DFT results

polar o-ZrO2 co-doped on the cation sublattice with Gd (3.12%) and Ta (3.12%), cell relaxed to zero stress, single Zr30GdTaO64 SQS, all units switched together through Pbcm, oxygen penetrating the cation planes | r²SCAN+rVV10 (remark: not checked against measurements) | barrier height for polarization switching 128.7 meV per formula unit | total energy change on polarization reversal with the dopant configuration frozen 0.1 meV per formula unit | switched charge density along c divided by two (Ps) 66.5 μC cm⁻²
amorphous In-Zn-O with In:Zn = 1:3, Zn atom (bonded to 4 O; 3.96 Å from the defect) at an O vacancy holding one H (charge -1; as H on metal; the missing O was bonded to 1 In and 3 Zn; nearest metals Zn at 1.5 Å, Zn at 1.8 Å, In at 2.0 Å, Zn at 2.5 Å and Zn at 3.1 Å) | r²SCAN (remark: such values missed their lab check; a learned potential made the glass; it may ionize in a larger cell; metals trap two of the electrons, and in HSE06 such forms are almost never as stable as charge +1; the sign means little, as η is near 1) | C_Q(⁶⁷Zn) 12.3 MHz | EFG tensor asymmetry 0.97